First-principles data

BaSrCuHgO4 (P4mm)
functional: r2SCAN
net magnetization: 0.00 μ_B/atom

CaNi4Si2 (P42/mnm)
functional: r2SCAN
net magnetization: 0.00 μ_B/atom

GdOI (P4/nmm)
functional: r2SCAN+rVV10
net magnetization: 0.00 μ_B/atom

BaSrSnO4 (P4/nmm)
functional: HSE06
net magnetization: 0.00 μ_B/atom

Mg2SiSe4 (I-4)
functional: r2SCAN+rVV10
net magnetization: 0.00 μ_B/atom

RbThF5 (Cmcm)
functional: r2SCAN
net magnetization: 0.00 μ_B/atom

K2NaPuF6 (Fm-3m)
functional: r2SCAN
remark: the magnetic order is undecided
net magnetization: 0.50 μ_B/atom

NdIrSi3 (I4mm)
functional: PBE
remark: 4f moments left out
net magnetization: 0.00 μ_B/atom